Calculations on PbCo3N in Pm-3m with PET-OMat-S (machine-learned potential) yield a lowest Γ-point phonon frequency excluding acoustic modes (imaginary reported as negative) of 128.7 cm⁻¹.
With SevenNet-l3i5 (machine-learned potential), we obtain for NaMn2InSe4 in I-42m a lowest Γ-point phonon frequency excluding acoustic modes (imaginary reported as negative) of 50.47 cm⁻¹.
Calculations on Cu3N (tricopper nitride) in Pm-3m with PET-MAD-S 1.6 (machine-learned potential) yield a lowest Γ-point phonon frequency excluding acoustic modes (imaginary reported as negative) of 89.51 cm⁻¹.
With DFT (r2SCAN), we obtain for wurtzite GaSb in P63mc (+1% biaxial strain in the (0001) plane) a lowest Γ-point phonon frequency excluding acoustic modes (imaginary reported as negative) of 42.41 cm⁻¹.
Calculations on CuCaF3 in P2/m with DFT-PBE yield a lowest Γ-point phonon frequency excluding acoustic modes (imaginary reported as negative) of 57.64 cm⁻¹.
With DFT-PBE, we obtain for trigonal tellurium a lowest Γ-point phonon frequency excluding acoustic modes (imaginary reported as negative) of 79.89 cm⁻¹.
With PBE+U, we obtain for cubic SrTiO3 in Pm-3m (+1.6% uniaxial strain along [111]) a lowest Γ-point phonon frequency excluding acoustic modes (imaginary reported as negative) of 90.14 cm⁻¹.
Calculations on NbTiBa2O6 in P4/mmm with DFT-PBEsol yield a lowest Γ-point phonon frequency excluding acoustic modes (imaginary reported as negative) of 98.44 cm⁻¹.
With PET-OMat-S (machine-learned potential), we obtain for NbTaSb2 in Imm2 a lowest Γ-point phonon frequency excluding acoustic modes (imaginary reported as negative) of 102.7 cm⁻¹.
Calculations on WVNbO8 in Cm with PET-MAD-S 1.6 (machine-learned potential) yield a lowest Γ-point phonon frequency excluding acoustic modes (imaginary reported as negative) of -59.70 cm⁻¹.
With PET-MAD-S 1.6 (machine-learned potential), we obtain for Y3CdAlS7 in P63 a lowest Γ-point phonon frequency excluding acoustic modes (imaginary reported as negative) of 56.48 cm⁻¹.
Calculations on cinnabar-type mercury(II) telluride (-0.5% (0001) biaxial strain) with DFT (r2SCAN) yield a lowest Γ-point phonon frequency excluding acoustic modes (imaginary reported as negative) of 20.48 cm⁻¹.
With LAK, we obtain for WZ indium monoarsenide a lowest Γ-point phonon frequency excluding acoustic modes (imaginary reported as negative) of 13.63 cm⁻¹.
Calculations on antifluorite dilithium telluride in Fm-3m with PBE+D2 yield a lowest Γ-point phonon frequency excluding acoustic modes (imaginary reported as negative) of 339.4 cm⁻¹, a mean clamped-ion dielectric constant of 5.016, a direction-averaged n(0) of 2.240 and a linear birefringence (e-ray index minus o-ray index) of 0.000.
Calculations on AlNbN2 in P-3m1 (+2.4% (0001) biaxial strain) with DFT (r2SCAN) yield a lowest Γ-point phonon frequency excluding acoustic modes (imaginary reported as negative) of 191.1 cm⁻¹.
Calculations on ZnNiW6 in Pm-3 with PET-OMat-S (machine-learned potential) yield a lowest Γ-point phonon frequency excluding acoustic modes (imaginary reported as negative) of 55.51 cm⁻¹.